{"compound": "wurtzite AlN", "space_group": "P63mc", "system": "Zn on Al's site next to Zr on Al's site, charge -1, spin 1/2, about Cs symmetry, nucleus: Al with 4 N at 1.82 to 1.90 Å, 3.14 Å from the atom with the most spin, mean of 2 alike", "method": "PBEsol on HSE06 geometries", "aluminum-27 nuclear quadrupole coupling eQV_zz/h [MHz]": 3.60, "Voronoi spin population of the atom [electrons]": 0.009}
{"compound": "O vacancy near the interface between amorphous Al2O3 and monolayer WSe2, Al2O3 on top", "system": "1.7 Å from interface 1 in a-Al2O3, coordinated by 3 Al", "method": "HSE06+D3(BJ)", "remark": "one site in one model", "net spin polarization N↑ − N↓ in charge state +1 [Bohr magnetons]": 1, "d_min(Al–Al) across the vacancy, q = +1 [Å]": 3.01, "maximum Hirshfeld spin moment on a single atom (Al), charge state +1 [Bohr magnetons]": 0.30}
{"compound": "a single Ir adatom on one layer of pseudomorphic Cu on Ir(111)", "method": "PBEsol", "remark": "the same calculation in r2SCAN+rVV10 missed its lab check on metal adatoms; it's partly embedded in the top layer; the added element's arrangement is assumed", "adatom adsorption energy E_ads (gas-phase atom as zero, negative if bound) [eV]": -5.888}
{"compound": "bare β-Si3N4 (0001) surface", "system": "Si atom (in C5H16NSi2; bonded to N and 2 C, and to N of the surface) of reacted SiMe3(NHSiMe3) (split into C5H16NSi2 (on N and Si) and CH3 (on Si)), areal coverage of 0.67 per square nanometer", "method": "PBEsol ΔSCF on r²SCAN+rVV10 geometries", "remark": "not checked against measurements; the surface is metastable, as it has a lower form; other products may be lower", "Si 2p3/2 core-electron binding-energy shift relative to Si with N and 3 C neighbours in gas-phase SiMe3(NHSiMe3) [eV]": 1.11}
{"compound": "Ru", "space_group": "P63/mmc", "system": "Mo-F pair (Mo on Ru's site and F off-centre on a vacant Ru site), 96-site supercell, 3.43 Å apart, on lattice sites 3.79 Å apart, sharing 2 host neighbours, F beside 3 Ru", "method": "RPBE on rescaled r²SCAN geometries", "remark": "the same calculation in r2SCAN missed its lab check on indium's pairs in Cu and Ag; may include binding to the vacancy beside F; the interaction reaches far, so further shells and periodic images may matter", "Eb (positive if bound) [eV]": -0.036}
{"compound": "dicobalt hexacarbonyl tert-butylacetylene adsorbed on GaN(0001), with NH2 on three in four of the top Ga atoms and NH3 on the rest", "system": "non-dissociative adsorption, θ = 0.95 nm⁻²", "method": "r²SCAN+rVV10", "remark": "the slab has an unscreened polarization field", "d_min(H_ads···N_surf), nonbonded [Å]": 2.06, "largest adsorption-induced change in Co-Co bond length [Å]": 0.016, "largest change in Co-C bond length on adsorption [Å]": 0.013}
{"compound": "amorphous In-Ga oxide (In:Ga = 1:5)", "system": "O atom (bonded to 1 In and 2 Ga; 3.84 Å from the defect) at interstitial H (charge -1; as H on metal; nearest metals Ga at 1.6 Å, Ga at 2.9 Å, In at 3.4 Å, In at 3.4 Å and Ga at 3.5 Å)", "method": "HSE06 on r²SCAN geometries", "remark": "such values missed their lab check; a learned potential made the glass; usually not the lowest form at this charge", "¹⁷O C_Q [MHz]": 6.23}
{"compound": "hydroxylated (-111) surface of monoclinic HfO2 with 2.3 terminal and 2.3 bridging OH groups per nm²", "system": "adsorbed product of the step O-HfBr3* + H2O → O-HfBr2(OH)* + HBr (earlier: HfBr4 binds at O-H and loses Br as HBr), areal coverage of 0.76 per square nanometer", "method": "r²SCAN on r²SCAN+rVV10 geometries", "remark": "the product may have lower forms", "change in vacuum level on adsorption (after minus before) [eV]": 0.61}
{"compound": "AlCTi2", "space_group": "P63/mmc", "system": "F_{i} diffusion, in the (001) plane, along the fastest direction, HF and H2 at 1 bar each, hypothetical dilute solid solution with no compound phases", "method": "r²SCAN + harmonic transition-state theory", "remark": "not checked against measurements; one saddle of the network is mostly a move of host atoms, with an assumed prefactor", "log10 permeability in atoms/(m·s) at 800 °C": 15.7}
{"compound": "Ge-doped MgZnO2 (Pmc2₁), 12.5% Ge_Zn, 2.6×10²¹ cm⁻³", "system": "ordered (non-random) alloy, ordered array of neutral dopants, undoped-host r2SCAN cell, site point group Cs, SOC off", "method": "LAK on r²SCAN geometries", "remark": "not checked against measurements; the host is distorted throughout the cell; another form is close in energy, and other methods may prefer it", "calculated second in-gap impurity band from the bottom, centroid E − E_VBM [eV]": 1.49, "calculated bottom of impurity band 2 in the band gap, counted from lowest, above the valence-band edge [eV]": 1.14, "calculated highest energy of the second in-gap impurity band from the bottom above the top of the valence band [eV]": 1.63, "fractional occupancy of the second-lowest impurity band within the band gap [%]": 100, "share on Ge of the second-lowest impurity band in the gap [%]": 26, "Ge-neighbor share of the second-lowest in-gap impurity band [%]": 49}
{"compound": "amorphous In-Zn-O with In:Zn = 2:1", "system": "In atom (bonded to 5 O; 3.17 Å from the defect) at interstitial H (charge +1; as a hydroxyl; nearest metals Zn at 2.4 Å, In at 2.8 Å, In at 2.8 Å, In at 2.9 Å and In at 3.2 Å)", "method": "HSE06 on r²SCAN geometries", "remark": "such values missed their lab check, which had only other elements; a learned potential made the glass; the sign means little, as η is near 1", "¹¹⁵In NQCC (C_Q) [MHz]": 214}
{"compound": "A-La2O3", "system": "nearest-neighbor Hf_{La}–O_{i} pair, charge state 0, total spin 1/2, point group approx. Cs", "method": "DD-PBE0 on HSE06 geometries", "remark": "this charge is never the stable one", "total spin-up minus spin-down population of the Hf atoms [electrons]": 0.00, "total spin-up minus spin-down population of the La atoms [electrons]": -0.01, "total spin-up minus spin-down population of the O atoms [electrons]": 1.00}
{"compound": "gas-phase ion-pair formation e⁻ + S(NHMe)(NEtMe) → S(NHMe)⁻ + NEtMe⁺ (rearranged) + e⁻", "method": "ωB97M-V//ωB97X-D3(BJ)", "remark": "not checked against measurements", "thermochemical threshold at 0 K [eV]": 6.21}
{"compound": "amorphous InGaZnO4 of low density (4.75 g/cm³)", "system": "O atom (bonded to 3 In and 1 Zn; 3.23 Å from the defect) at an O vacancy (charge +2; the missing O was bonded to 2 In and 1 Ga; nearest metals Ga at 2.1 Å, In at 2.3 Å, In at 3.2 Å, In at 3.2 Å and Zn at 4.0 Å)", "method": "LAK on r²SCAN geometries", "remark": "such values missed their lab check; a learned potential made the glass; includes a lasting rearrangement of the glass", "¹⁷O C_Q [MHz]": 2.63}
{"compound": "the reaction Mo(CH2CHCH2)Cp(CO)2* → Mo(cyclo[CCHCHCHCH])(CH2CHCH2)(CO)2* + H* on Mo(321) precovered with 10.8 NH per nm²", "system": "1.67 nm² cell", "method": "RPBE//rev-vdW-DF2", "remark": "the barrier may be far too high, as the top wasn't joined to the reactant; any barrier to entering the layer is left out; no saddle, as the path falls straight to the products", "peak energy of the proposed reaction pathway with respect to the gaseous reactant [eV]": 1.98}
{"compound": "0.9 HCl/nm² adsorbed on hydroxylated monoclinic ZrO2(001) with an initial bridging-OH coverage of 7.5 nm⁻²", "system": "in-plane supercell area: 1.07 nm2", "method": "r²SCAN+rVV10", "Q_Bader (mean) of added H bound to 1 O [e]": 0.60, "r(H-O), average bond length for added H atoms bonded to 1 O [Å]": 0.967}
{"compound": "bulk GaP (F-43m) in which 1.56% of the phosphorus sites are occupied by carbon (impurity density 3.9×10²⁰ cm⁻³)", "system": "neutral dopants in a periodic supercell, undoped r2SCAN lattice parameters, without SOC", "method": "TASK on r²SCAN geometries", "remark": "not checked against measurements", "carrier group velocity at the Fermi surface divided by that of the pristine host band, corrected for the array's zone folding": 0.98, "unfolded spectral weight at the Fermi wave vector kF [%]": 99, "C contribution to the band at the Fermi level [%]": 1.4, "site-projected band weight at the Fermi surface (replaced atom, before doping) [%]": 1.2}
{"compound": "alpha-quartz SiO2(0001) bearing 9.7 geminal silanol groups per square nanometer", "system": "C atom (in a molecule with no bond to the surface; bonded to H, O and 2 C) of intact adsorbed iPrOH, areal coverage of 0.70 per square nanometer", "method": "PBEsol ΔSCF on r²SCAN+rVV10 geometries", "remark": "not checked against measurements", "core-level shift of C 1s relative to C bonded to H, O and 2 C in gaseous iPrOH [eV]": -0.26}
{"compound": "O adatom on Al(110)", "method": "RPBE", "remark": "the same calculation in r2SCAN+rVV10 missed its lab check on barriers", "activation energy for adatom hopping along the easiest direction [eV]": 0.778}
{"compound": "RhAl", "space_group": "Pm-3m", "system": "interstitial I, under 1 bar each of HI and H2, if no compound forms", "method": "r²SCAN+rVV10 on rescaled r²SCAN geometries", "remark": "not checked against measurements; the small cell strains the interstitial, raising its energy", "log₁₀ ceq (dissolved I atoms per host atom, T = 100 °C)": -175.2, "log₁₀ ceq (dissolved I atoms per host atom, T = 400 °C)": -99.4, "log₁₀ ceq (dissolved I atoms per host atom, T = 800 °C)": -64.1}
{"compound": "bare TiN (100) substrate", "system": "surface Ti atom (bonded to 5 N, and to Br of the adsorbate; level with the adsorbate-free surface's top heavy atom; one of 4 alike) beside intact adsorbed SiBr4, areal coverage of 0.86 per square nanometer", "method": "r²SCAN ΔSCF on r²SCAN+rVV10 geometries", "remark": "its lab check passed, but had no case like this; partly dissociated, with a bond stretched by over 18%; at best metastable, as a reacted form is lower", "ΔBE(Ti 2p3/2) vs. the substrate peak [eV]": 0.20, "initial-state contribution to the Ti 2p3/2 core-level shift relative to the substrate peak [eV]": 0.28, "final-state (screening) contribution to the Ti 2p3/2 binding energy shift from the substrate line [eV]": -0.08}
{"compound": "layered hexagonal Al0.75Sc0.25N kept flat, O substituting on 6.25% of the anion sites, with vacancies on 2.08% of the cation sites compensating", "system": "lattice-matched in plane to wurtzite (0001), biaxially strained by +2%, one SQS supercell (Al35Sc12N45O3)", "method": "r²SCAN+rVV10", "cell volume normalized per cation site [Å^3]": 20.43, "ratio of lattice constants c/a": 1.330, "mean in-plane stress (tensile positive) [GPa]": -15.1}
{"compound": "O3 adsorbed on GaAs(100)-(2×2), ending in As-S pairs", "system": "coverage 0.78 per nm², intact", "method": "HSE06-D3//r²SCAN+rVV10", "remark": "not checked against measurements; at best metastable, as a reacted form is lower in r2SCAN+rVV10", "adsorption energy (negative if bound) [eV]": -1.61}
{"compound": "diamond cubic Si", "system": "nearest-neighbor Pt_{Si}–Se_{Si} pair, charge 0, spin 1, about C3v symmetry, nucleus: Si with 4 Si at 2.36 Å, 5.94 Å from the atom with the most spin, mean of 6 alike", "method": "HSE06", "remark": "the ground state is unsure; sensitive to the k-mesh", "Voronoi spin population of the atom [electrons]": 0.035, "s-orbital spin population in the atom's PAW sphere [electrons]": 0.004, "atomic p spin population ρp (PAW sphere) [electrons]": 0.013, "integrated d spin density inside the atomic PAW sphere [electrons]": 0.001}
{"compound": "α-Al2O3", "space_group": "R-3c", "system": "Ga on Al's site next to interstitial O, charge +1, spin 1/2, about C1 symmetry, nucleus: Ga with 5 O at 1.82 to 2.07 Å, part of the defect, 2.5 Å from the atom with the most spin", "method": "PBEsol on HSE06 geometries", "⁶⁹Ga quadrupolar coupling constant CQ [MHz]": 22.2, "Voronoi spin population of the atom [electrons]": -0.001}
{"compound": "amorphous indium gallium zinc oxide with an atomic ratio of In:Ga:Zn = 2:1:2", "system": "Zn atom (bonded to 4 O at 1.96 to 2.05 Å), quenched sample no. 7, free of defects", "method": "r2SCAN", "remark": "such values missed their lab check; a learned potential made the glass", "⁶⁷Zn C_Q [MHz]": -16.0, "EFG tensor asymmetry": 0.63}
{"compound": "initially clean Rh(111) after adsorption of 4.0 O atoms per nm²", "system": "reaction O(g) → O(surface), in-plane supercell area: 0.75 nm2", "method": "r²SCAN+rVV10", "remark": "this method missed its lab check; r2SCAN+rVV10's magnetism here may be an artefact", "ΔEr averaged over coverage from 0 to this value [eV]": -5.11}
{"compound": "post-reaction complex of the gas-phase protolysis SiF(OCH3)3 + CH3OH → Si(OCH3)4 + HF", "system": "spin multiplicity 1", "method": "ωB97X-D3(BJ)", "H–F separation for the bond created by the reaction [Å]": 0.96, "H-F MBO (bond formed on reaction)": 0.91}
{"compound": "In on Al's site near the interface of Al2O3 on As-terminated In0.5Ga0.5As(001)", "system": "5.1 Å from the upper As-terminated (001) face of In0.5Ga0.5As, interface 1, into amorphous Al2O3, 5 O bonded", "method": "HSE06", "remark": "one site in one model; includes a wider rearrangement of the stack; not converged with the cell's size; this method missed its lab check", "spacing of the (q/q−1) and (q+1/q) charge transition levels, U_eff = ε(q/q−1) − ε(q+1/q), at q = -1 [eV]": -0.86}
{"compound": "monoclinic HfO2(001) on amorphous SiO2", "system": "O atom (bonded to 2 Hf at 1.92 to 2.39 Å and 1 Y at 2.23 Å; bonded to the added Y; 0.8 Å into the monoclinic HfO2 from the interface) at Y on Hf's site (charge -1; 0.9 Å into the monoclinic HfO2 from the interface) in a stack", "method": "r²SCAN ΔSCF on HSE06 geometries", "remark": "atoms' shifts narrowly missed their lab check; one small model of the interface", "EB(O 1s, with defect) − EB(O 1s, same atom without defect) [eV]": -0.48}
{"compound": "substitutional W on Si sites at the (131) twin boundary of C54-TiSi2", "system": "areal solute density 1/0.73 nm⁻², indices referred to a cell with a < b < c", "method": "r2SCAN", "remark": "not checked against measurements", "solute-induced change in the work of separation per solute atom in the Rice-Wang model, solute staying where cleavage leaves it (negative = embrittling) [eV]": 0.27, "ΔW_sep per unit area, no solute redistribution after cleavage [J/m^2]": 0.06, "free surface segregation energy E_seg (bulk TiSi2 substitutional reference, solute not moved from its as-cleaved site, exothermic negative) [eV]": -0.65}
{"compound": "ordered In0.25Al0.75As", "space_group": "P-43m", "system": "I_{As}, ordered phase of the alloy", "method": "r2SCAN", "r_min(I–Al), charge state q = +1 [Å]": 2.78, "I off-site displacement, q = +1 [Å]": 0.02, "r_min(I–Al), charge state q = 0 [Å]": 2.79, "I off-site displacement, q = 0 [Å]": 0.18}